Simulation summary

baddeleyite-type HfO$_2$, point defect Ir$_{\mathrm{i}}$, overall spin moment 0 μB when the defect charge is +1, 1 μB when it is 0 | HISS (remark: one charge is never the lowest (negative U); the host also self-traps holes; such values missed their lab check) | vertical emission energy if radiative (hole capture at charge 0) 3.70 eV | vertical photoionization energy (hole release from charge +1) 6.53 eV